First-principles data

crystal  space group  functional  transverse acoustic velocity vT in polycrystalline form [km s⁻¹]  elastic-constant Debye temperature TD [K]
Ti-Ta-W compound Ti2Ta5W  C2, monoclinic  SevenNet-l3i5 (machine-learned potential)  1.338  173.8
Be2SbN3  Cmc21, orthorhombic  GGA-PBEsol  4.737  733.2
YAsS2  Cm, monoclinic  GGA-PBEsol  2.067  232.0
Pd-Pt-In compound Pd2PtIn3  P-3m1, trigonal  PET-OMAD-S (machine-learned potential)  1.619  210.9
CdHgZn2Se4  Cm  GGA-PBEsol  1.773  202.1
AlGaBP3  P3m1, trigonal  GGA-PBEsol  4.334  553.7
cobalt zinc gallium silicide Co6ZnGaSi4  P6/mmm, hexagonal  GGA-PBEsol  3.999  569.3
Li3H2F  Immm, orthorhombic  HSE  5.591  910.6
RhBa4AsBrCl  P2/m, monoclinic  GGA-PBEsol  1.781  181.8
Mg4Te3S  Cm  PET-MAD-S 1.6 (machine-learned potential)  1.925  206.1
Lu2Ge2O7  C2/m  HISS  2.985  418.1
Ru-Pt-Ni compound Ru3PtNi2  P3m1, trigonal  GGA-PBEsol  3.063  435.4